With GW (G₀W₀@r²SCAN), we obtain for hexagonal Zn$_{3}$S$_{2}$Se in No. 186 a computed smallest direct gap of 3.071 eV.

Calculations on monoclinic C$_{20}$H$_{18}$ in No. 5 with rVV10 yield a computed smallest direct gap of 3.029 eV.

With BEEF-vdW, we obtain for trigonal SnHf$_{4}$S$_{3}$Se$_{7}$ in No. 156 (+1.6% uniaxial strain along [1-100], other dimensions held) a computed smallest direct gap of 1.054 eV.

With HSEsol, we obtain for Ge2Sb2Se5 in Cm (+0.5% uniaxial strain along [100]) (remark: doubtful: the cells may differ in a second way, such as a distortion that only some of them made, so their differences needn't come from the stated change) a computed smallest direct gap of 0.251 eV.